rhombohedral Ag2Cd3Br8 in R-3m, no. 166 was studied in HSE06 hybrid DFT, where its calculated band gap Eg equals 3.1 eV.
Within r2SCAN, against HSE06's band edges, a H interstitial defect in LBO (LiB3O5) is found to have an EC − ED of 4.11 eV, an acceptor ionization energy ΔEA from the valence band edge of 4.24 eV, a deepest defect transition level, from the nearer of the VBM and CBM of 4.11 eV and a ΔE_form(H_i, q = +1, EF = E_VBM) for a H2 gas reservoir of -2.05 eV.
Within r2SCAN meta-GGA, a (0 0 1) slab of orthorhombic ThCoGe2 in Cmcm, no. 63 (spin-paired calculation) is found to have a surface energy of 1.3 J/m².
tetragonal CdIn2GeN4 in I-4, no. 82 was studied in r2SCAN+rVV10, where its net magnetic moment μ equals 0.0 μB/atom.
cubic Pb2Lu2O7 in Fd-3m, no. 227 was studied in r2SCAN meta-GGA, where its shear modulus of elasticity equals 80 GPa and its Young's modulus equals 208 GPa.
Within r2SCAN meta-GGA, CsHf8Ti16C16S12 in P-6m2 is found to have a D_calc of 5.93 g/cm³, a formation energy with respect to competing phases of 83 meV/atom, an E_coh of 6.62 eV atom⁻¹ and an electronic density of states at the Fermi level N(EF) of 0.42 per eV per atom.
Within r2SCAN+rVV10, tetragonal CuIn2AsTe2 in I-4m2, no. 119 is found to have a shear modulus of elasticity of 24 GPa and a Young's modulus of 62 GPa.
Eu2Hf2O7 pyrochlore was studied in HSE06 hybrid DFT, where its atomic volume equals 13 Å³ per atom.
Within r2SCAN+rVV10, a (1 1 0) slab of tetragonal LiInHfS4 in P4122, no. 91 is found to have a surface energy of 0.6 J/m².
orthorhombic Ca3CdO4 in Cmmm, no. 65 was studied in r2SCAN meta-GGA, where its D_calc equals 4.55 g/cm³, its formation energy with respect to competing phases equals 1 meV/atom and its E_coh equals 5.07 eV atom⁻¹.
Cu on Zn's site in Ba2ZnS3 in Pnma was studied in the study of a defect (r2SCAN, against HSE06's band edges), where its formation energy of the defect with the Fermi level at mid-gap, under growth conditions that favour it equals -0.10 eV.
Within r2SCAN meta-GGA, rhombohedral CdSnSe2 in R-3m, no. 166 is found to have a D_calc of 6.41 g/cm³, a formation energy with respect to competing phases of 86 meV/atom and an E_coh of 2.87 eV atom⁻¹.